- WSeTe (P-6m2, no. 187), neutral tellurium-on-tungsten antisite defect (next to 6 Se), relative to the pure elements, supercell of 36 atoms: rev-vdW-DF2 formation enthalpy 3.89 eV